Calculated properties

We ran revPBE on In4Ga2PNAs4 (C222) (remark: doubtful: it includes the strain energy of another functional's geometry) and found that its mixing enthalpy with respect to I-4m2 In2GaPAs2 and I-4m2 In2GaNAs2 is -4.277 meV/atom.